Calculated properties

Formula	Space group	Case	Theory	Result
Al7ZnSc3Ge	P-1	-	phonons alone in r2SCAN, at 300 K	mean free path of electrons at 300 K in r2SCAN 13.8 nm
GaVO4H2	C2/m	-	r2SCAN+rVV10	shear modulus 50 GPa; Young's modulus 133 GPa
SiB2O5	Pbam	-	HSE06	calculated band gap 8.38 eV
TiGaAcSrO6	P42/mmc	-	PBE0	calculated band gap 5.56 eV
Ti7O9N2	C2/m	wavelength: 555, thickness: 200	r2SCAN, from the optical spectrum	plasma energy of the free electrons 2.84 eV
W4PbO12	Im-3m	-	r²SCAN	shear modulus 129 GPa; Young's modulus 329 GPa
Rh3BiS6	P-31c	-	r²SCAN	calculated band gap 0.58 eV
(110) Al2GeS surface	I-42d	-	r²SCAN	surface energy 0.77 J/m2